According to HSE06+SOC, substitutional copper on the palladium site (Cu(Pd)) in CsPdCl3 (Ibam, no. 72) (1 out of 8) (remark: doubtful) has a theoretical maximum gap around the Fermi energy of 2.794 eV. At the DFT (LDA) level, W2Mo9(001) (C2/m, no. 12) (d_slab = 10.9 Å) shows a work function φ of 3.58 eV. According to r2SCAN+rVV10, the (101) surface of Co3Pt2Al (P4/mmm) (10.4 Å film) has a work function φ of 4.70 eV. At the r2SCAN+D3(BJ) level, Nb substituting for W in Ta2WMoS8 (P-6m2) (1 in 4) shows an a of 3.259 angstrom, a unit-cell parameter c of 24.52 angstrom, a mean dopant-site bond length (CN = 6) of 2.455 angstrom and a per-atom volume change ΔV/V_0 of 0.627 %.